DFT results

When solid Mn(CO)5I (molecular crystal, space group Cmcm, 2 formula units per primitive cell) is calculated with rev-vdW-DF2, the mean Mn-I bond length is 2.717 Å, the mean Mn-C bond length is 1.844 Å, the min. intermol. O-O dist. is 2.96 Å, the shortest non-bonded O...C distance between molecules is 3.24 Å, the shortest non-bonded I...C distance between molecules is 3.84 Å and the shortest non-bonded Mn...O distance between molecules is 4.35 Å.